orthorhombic CrRh5Pt6 (Immm, orthorhombic) by r2SCAN meta-GGA → mean Bader charge (Cr) 1.15 e, mean Bader charge (Rh) 0.13 e, mean Bader charge (Pt) -0.30 e
monoclinic Eu4BiI5 (C2/m, monoclinic) by r2SCAN+rVV10 → electron mass (along b) 0.20 m_e, electron mass (along c) 0.33 m_e, electron mass (normal to the bc plane) 3.6 m_e
tetragonal TaNb2O6 (P42/mnm, tetragonal) by r2SCAN meta-GGA → quadrupole coupling size (Nb) 71.7 MHz, highest NQR line (Nb) 11.8 MHz
orthorhombic Zr4CO (Pnc2, orthorhombic) by r2SCAN meta-GGA → mean interband ε2 from 800 to 2500 nm 32